{"compound": "hydroxylated α-Al2O3(1-102) with terminal and bridging OH densities of 4.1 and 4.1 nm⁻² respectively", "system": "ordered monolayer of the aminosilane C10H17NSi (O-H* + R-SiMe2(NMe2) → O-SiMe2R* + HNMe2, R = phenyl)", "method": "r2SCAN+rVV10 on rev-vdW-DF2 geometries", "remark": "this kind of calculation missed its lab check", "molecular surface concentration (2.05 or 2.74, whichever has the lower energy per molecule) [molecules/nm²]": 2.05}
{"compound": "initially bare Si(111), with adatoms and rest atoms (2×2), after adsorbing 5.9 HF per nm²", "system": "removal of one surface atom as SiF3(g), 1.53 nm² cell", "method": "RPBE//r2SCAN+rVV10", "remark": "not checked against measurements; a rebuilt layer, which a real surface needn't reach; an upper bound", "ΔE_removal at the most favorable site found, with any ligands drawn from the surface [eV]": 2.70}
{"compound": "wurtzite-type GaN with chromium substituted on 4.17% of the cation sites", "system": "zero stress, one Ga46Cr2N48 SQS supercell, best unconstrained minimum-energy path found for switching 48 f.u.", "method": "HSE06 on r2SCAN+rVV10 geometries", "computed band gap (at the transition state) [eV]": 2.08}
{"compound": "amorphous Ga2O3", "system": "Ga atom (bonded to 4 O; 2.50 Å from the defect) at interstitial H (charge +1; as a hydroxyl; nearest metals Ga at 2.4 Å, Ga at 2.4 Å, Ga at 2.5 Å, Ga at 2.5 Å and Ga at 2.6 Å)", "method": "DFT (r2SCAN)", "remark": "such values missed their lab check; a learned potential made the glass", "⁷¹Ga QCC (C_Q) [MHz]": -15.1, "quadrupolar asymmetry": 0.44}
{"compound": "Si-O bond breaking by acid hydrolysis (H3O⁺, aqueous) in the Si(OH)F2-OSiH3 cluster model of SiO2", "system": "microsolvated by 2 extra waters, 1 mol/L etchant, associative route", "method": "DLPNO-CCSD(T)/CBS//B3LYP-D4 plus ωB97M-V/SMD solvation", "remark": "this method missed its lab check; probably too high, as the hydronium must stay beside the bond", "reactant-complex free energy at 25 °C, referenced to the free reactants [kJ mol⁻¹]": 29.3, "Gibbs energy of activation Δ‡G for TS1 measured from the isolated reactants (formation of the Si-O bond, 25 °C) [kJ mol⁻¹]": 60.9, "free energy of intermediate 1 (adduct) at 25 °C with respect to the separated reactants [kJ mol⁻¹]": 56.1, "ΔG‡(TS2, H transfer) measured from the separated reactants at 25 °C [kJ mol⁻¹]": 84.0, "relative Gibbs energy of the adduct INT2 (25 °C, separated reactants as zero) [kJ mol⁻¹]": 77.9, "ΔG(TS3, H transfer) vs. separated reactants at 25 °C [kJ mol⁻¹]": 81.8}
{"compound": "amorphous Ga-Zn-O with Ga:Zn = 5:1", "system": "Ga atom (bonded to 5 O at 1.89 to 2.09 Å), quenched, defect-free, sample ID 8", "method": "HSE06 on r2SCAN geometries", "remark": "such values missed their lab check; a learned potential made the glass", "⁷¹Ga QCC (C_Q) [MHz]": -7.5}
{"compound": "CH2CO* dissociation into CH2* and CO* on Rh(100)", "method": "r2SCAN+rVV10//rev-vdW-DF2", "remark": "not checked against measurements", "reaction energy at infinite separation of the adsorbed species [eV]": -0.45}
{"compound": "fluorinated (-111) surface of monoclinic HfO2 with 18.3 F atoms per nm²", "system": "ligand transfer F* + AlCl(CH3)2 → Cl* + AlF(CH3)2, which hands Cl to a top Hf atom (originally bonded to 5 F and 3 O), simulation cell with a 1.31 nm² cross-section parallel to the surface", "method": "ωB97M-V//r2SCAN+rVV10", "remark": "not checked against measurements; the starting site has a lower form; the surface is metastable, as it has a lower form", "energy of the most stable bound configuration located relative to reactants at infinite separation [eV]": -1.76}